Simulation summary

crystal & symmetry & case & functional & remark & magnetization M [μB per atom] & experiment \\
\hline
Ba2VO4 & I4/mmm & (100) in-plane biaxial strain of +1% & r2SCAN & - & 0.14 & - \\
RePtMo2S8 & P-6m2 & - & BEEF-vdW & - & 0.04 & - \\
rhombohedral BFO & - & (10-10) in-plane biaxial strain of +2% & AM05 & - & 0.00 & BiFeO3 (perovskite): saturation moment per atom = 0.01 μB (in a saturating field, 5 K, weak ferromagnetism of canted antiferromagnet, epitaxial film, SQUID magnetometry) \\
GdCuO2 & P63/mmc & - & HSE06 & - & 1.75 & - \\
MnNiO2 & Cmmm & at 12 GPa & PBEsol+SOC & - & 1.07 & - \\
Hf5Co3 & P4/mmm & - & SCAN & - & 0.44 & - \\
TiCu7 & Fm-3m & on the lattice of TiIr7 & PBEsol+SOC & doubtful & 0.10 & - \\
Mn3NiAs & P-4m2 & constrained to the Mn3PtAs lattice & PBEsol & - & 0.00 & - \\
TiCo2Ga & Fm-3m & +3% biaxial strain in the (001) plane & r2SCAN-L & - & 0.25 & unstrained TiCo2Ga (L2_1, Fm-3m): saturation moment per atom = 0.188 μB \\
TiHfZn4 & F-43m & - & HSE06 & - & 0.44 & - \\
Pb2Fe2OS2F2 & I4/mmm & ε_biax = -3% in the (001) plane, all other strains zero & BEEF-vdW & - & 0.85 & - \\
MnCoNi4 & Pmm2 & - & r2SCAN & - & 1.39 & - \\
Fe10SiGe & C2/m & - & PBEsol & - & 1.60 & - \\
orthorhombic copper germanate & - & (001) in-plane biaxial strain of -1% & rVV10 & not the ground state & 0.20 & - \\
L12 CrPd3 & Pm-3m & strained +6.75% in shear between [110] and [001] & PBEsol & not the ground state & 0.62 & - \\
Cu3Au-type Mn3Pt & - & - & LDA & - & 2.59 & - \\